DFT results

An O atom (bonded to 4 In at 2.06 to 2.45 Å) (the higher in coupling of 2 such) in amorphous In2O3 (defect-free, quenched sample 2) was studied in HSE06 on r²SCAN geometries (remark: such values missed their lab check; a learned potential made the glass), where its ¹⁷O quadrupole coupling constant (C_Q) equals 3.15 MHz. Within r²SCAN with semicore states, an O atom (bonded to 2 In, 1 Ga and 1 Zn at 1.83 to 2.32 Å) in amorphous mixed oxide of indium, gallium and zinc in the atomic proportions 1:3:2 (quenched sample no. 3, free of defects) (remark: such values missed their lab check; a learned potential made the glass; the sign means little, as η is near 1) is found to have a ¹⁷O quadrupole coupling constant (C_Q) of 3.72 MHz. Within DFT (r2SCAN), an O atom (bonded to 1 In, 1 Ga and 1 Zn; 3.48 Å from the defect) at an O vacancy holding one H (charge -1; as H on metal; the missing O was bonded to 2 In and 1 Ga; nearest metals In at 1.9 Å, In at 2.1 Å, Ga at 2.9 Å, In at 3.1 Å and Ga at 3.2 Å) in amorphous mixed oxide of indium, gallium and zinc in the atomic proportions 4:2:3 (remark: such values missed their lab check; a learned potential made the glass; it may ionize in a larger cell; metals trap two of the electrons, and in HSE06 such forms are almost never as stable as charge +1; includes a lasting rearrangement of the glass) is found to have a ¹⁷O quadrupole coupling constant (C_Q) of 4.17 MHz and a η (EFG) of 0.47. Within DFT (r2SCAN), an O atom (bonded to 1 In and 3 Zn at 2.01 to 2.14 Å) in amorphous In-Ga-Zn oxide (In:Ga:Zn = 5:1:3) (defect-free, quenched sample 2) (remark: such values missed their lab check; a learned potential made the glass) is found to have a ¹⁷O quadrupole coupling constant (C_Q) of 2.56 MHz and a η (EFG) of 0.40.